Simulation summary

We ran DD-PBE0 on the interstitial N2 molecule in InGaZnO4 (amorphous) (void-adjacent site where it sits as molecular N2 in charge state 0, neither N bonded to a metal, E_F at the CBM, relative to N2 gas) (remark: a learned potential made the glass; not checked against measurements; without dispersion; one site in one model) and found that its formation energy (charge 0) is 0.26 eV.

We ran rev-vdW-DF2 on Ru(cyclo[CH2CHCHCHCHCH])(C6H6) on Ru(10-15) (remark: this method missed its lab check) and found that its formation energy (against Ru(s), CH4(g) and H2(g)) is 8.25 eV.

We ran rev-vdW-DF2 on C2_ads on molybdenum (110) (remark: this method missed its lab check) and found that its formation energy (against CH4(g) and H2(g)) is 1.60 eV.